First-principles data

Calculations on the gas-phase ion-pair dissociation e⁻ + Mo(O)H → MoH⁺ + O⁻ + e⁻ with ωB97M-V//ωB97X-D3(BJ) (remark: not checked against measurements; unsure, as CCSD(T) disagrees) yield a thermodynamic threshold energy at 0 K of 11.81 eV. Calculations on the gas-phase dissociative electron attachment e⁻ + ZnH(SiMe3) → Zn(SiMe3)⁻ + H with r²SCAN-D4//ωB97X-D3(BJ) (remark: not checked against measurements) yield a thermodynamic threshold energy at 0 K of 2.38 eV. Calculations on the gas-phase dissociative electron attachment e⁻ + GaCl(NMe2) → GaCl + NMe2⁻ with B2GP-PLYP-D3(BJ)//ωB97X-D3(BJ) (remark: not checked against measurements) yield a thermodynamic threshold energy at 0 K of 0.45 eV. With B2GP-PLYP-D3(BJ)//ωB97X-D3(BJ), we obtain for the gas-phase dissociative electron attachment e⁻ + GaMe2(dmp) → GaMe(dmp) + CH3⁻ (dmp: 3-dimethylaminopropyl) (remark: not checked against measurements) a thermodynamic threshold energy at 0 K of 3.34 eV. Calculations on the gas-phase dissociative electron attachment e⁻ + GaMe2F → GaMeF + CH3⁻ with PBE0-D3(BJ)//ωB97X-D3(BJ) (remark: not checked against measurements) yield a thermodynamic threshold energy at 0 K of 3.18 eV. With B2GP-PLYP-D3(BJ)//ωB97X-D3(BJ), we obtain for the gas-phase dissociative ionization e⁻ + TaCl4(OtBu) → TaCl3(OtBu) + Cl⁺ + 2 e⁻ (remark: not checked against measurements) a thermodynamic threshold energy at 0 K of 16.93 eV. Calculations on the gas-phase ion-pair formation e⁻ + Ir(acac)(C4H6) → Ir(acac)⁻ + 1,3-C4H6⁺ + e⁻ (acac: acetylacetonato, ligand: butadiene) with ωB97M-V//ωB97X-D3(BJ) (remark: not checked against measurements; a ground state's spin is unsure) yield a thermodynamic threshold energy at 0 K of 12.13 eV. Calculations on the gas-phase electron-impact dissociative ionization SnO + e⁻ → O⁺ + Sn + 2e⁻ with CCSD(T)//ωB97X-D3(BJ) (remark: not checked against measurements; a large triples correction; an atom's spin-orbit lowering may be too small) yield a thermodynamic threshold energy at 0 K of 18.98 eV. With ωB97M-V//ωB97X-D3(BJ), we obtain for the gas-phase dissociative electron attachment e⁻ + WOF2 → WF2 + O⁻ (remark: not checked against measurements; unsure, as CCSD(T) disagrees; a ground state's spin is unsure) a thermodynamic threshold energy at 0 K of 5.75 eV. With ωB97M-V//ωB97X-D3(BJ), we obtain for the gas-phase dissociative electron attachment e⁻ + SnMe2(tBu) → SnMe(tBu)⁻ + CH3 (remark: not checked against measurements) a thermodynamic threshold energy at 0 K of 0.86 eV. With CCSD(T)//ωB97X-D3(BJ), we obtain for the gas-phase dissociative ionization e⁻ + RuCpCl → RuCp + Cl⁺ + 2 e⁻ (remark: not checked against measurements; some of this molecule's thresholds have a large triples correction) a thermodynamic threshold energy at 0 K of 17.97 eV. Calculations on the gas-phase dissociative ionization e⁻ + PO(OMe) → PO⁺ + OCH3 + 2 e⁻ with B2GP-PLYP-D3(BJ)//ωB97X-D3(BJ) (remark: not checked against measurements) yield a thermodynamic threshold energy at 0 K of 12.64 eV.